Q: What does r2SCAN give for monoclinic K₃SiH₇ (C2/m)?
A: The average partial charge on potassium by Bader partitioning is 0.81 e, the average partial charge on silicon by Bader partitioning is 2.80 e and the average partial charge on hydrogen by Bader partitioning is -0.75 e.

Task: estimate the r2SCAN+U result for triclinic Li₅Ni₃Mn₂O₁₀ (P-1).
Answer: average partial charge on lithium by Bader partitioning 0.90 e, average partial charge on nickel by Bader partitioning 1.34 e, average partial charge on manganese by Bader partitioning 1.98 e and average partial charge on oxygen by Bader partitioning -1.25 e

Task: estimate the r2SCAN result for tetragonal VW₃Cr₄ (P4/mmm).
Answer: average partial charge on vanadium by Bader partitioning 0.60 e, average partial charge on tungsten by Bader partitioning -0.32 e and average partial charge on chromium by Bader partitioning 0.09 e

Task: estimate the r2SCAN result for orthorhombic Ag₆AuGe (Amm2).
Answer: average partial charge on silver by Bader partitioning 0.05 e, average partial charge on gold by Bader partitioning -0.40 e and average partial charge on germanium by Bader partitioning 0.10 e

Task: estimate the r2SCAN+rVV10 result for triclinic C₄H₆ClLiO₆ (P-1).
Answer: average partial charge on lithium by Bader partitioning 0.91 e, average partial charge on hydrogen by Bader partitioning 0.08 e, average partial charge on carbon by Bader partitioning 0.50 e, average partial charge on oxygen by Bader partitioning -1.12 e and average partial charge on chlorine by Bader partitioning 3.35 e

Q: What does r2SCAN+rVV10 give for monoclinic Na₄MgSi₂Te₆ (C2)?
A: The average partial charge on sodium by Bader partitioning is 0.85 e, the average partial charge on magnesium by Bader partitioning is 1.64 e, the average partial charge on silicon by Bader partitioning is 0.78 e and the average partial charge on tellurium by Bader partitioning is -1.10 e.

Task: estimate the r2SCAN result for hexagonal Sc₆RuSb₂ (P-62m).
Answer: average partial charge on scandium by Bader partitioning 1.34 e, average partial charge on ruthenium by Bader partitioning -3.71 e and average partial charge on antimony by Bader partitioning -2.17 e

Task: estimate the r2SCAN+rVV10 result for rhombohedral ZnMnTe₂ (R3m).
Answer: average partial charge on zinc by Bader partitioning 0.61 e, average partial charge on manganese by Bader partitioning 0.96 e and average partial charge on tellurium by Bader partitioning -0.78 e

Q: What does r2SCAN+rVV10 give for monoclinic ZrTaTe₄ (C2/m)?
A: The average partial charge on zirconium by Bader partitioning is 1.67 e, the average partial charge on tantalum by Bader partitioning is 1.38 e and the average partial charge on tellurium by Bader partitioning is -0.76 e.

Task: estimate the r2SCAN result for orthorhombic UGeH (Cmcm).
Answer: average partial charge on uranium by Bader partitioning 1.53 e, average partial charge on germanium by Bader partitioning -0.89 e and average partial charge on hydrogen by Bader partitioning -0.64 e

Task: estimate the r2SCAN+U result for orthorhombic PbCrO(BO₃) (Pnma).
Answer: average partial charge on lead by Bader partitioning 1.37 e, average partial charge on chromium by Bader partitioning 1.90 e, average partial charge on boron by Bader partitioning 2.40 e and average partial charge on oxygen by Bader partitioning -1.42 e

Q: What does r2SCAN+rVV10 give for monoclinic TaS₄ (C2/c)?
A: The average partial charge on tantalum by Bader partitioning is 1.83 e and the average partial charge on sulfur by Bader partitioning is -0.46 e.

Q: What does r2SCAN give for orthorhombic Zn₂InGa₅ (Immm)?
A: The average partial charge on zinc by Bader partitioning is -0.08 e, the average partial charge on indium by Bader partitioning is 0.34 e and the average partial charge on gallium by Bader partitioning is -0.03 e.

Task: estimate the r2SCAN result for ScPdAg (Cmcm).
Answer: average partial charge on scandium by Bader partitioning 1.61 e, average partial charge on palladium by Bader partitioning -1.21 e and average partial charge on silver by Bader partitioning -0.40 e

Task: estimate the r2SCAN result for orthorhombic TlMgGaF₆ (Imma).
Answer: average partial charge on thallium by Bader partitioning 0.92 e, average partial charge on magnesium by Bader partitioning 1.80 e, average partial charge on gallium by Bader partitioning 2.22 e and average partial charge on fluorine by Bader partitioning -0.82 e

Q: What does r2SCAN give for tetragonal SrNb₂As₂ (I4/mmm)?
A: The average partial charge on strontium by Bader partitioning is 1.45 e, the average partial charge on niobium by Bader partitioning is 0.74 e and the average partial charge on arsenic by Bader partitioning is -1.46 e.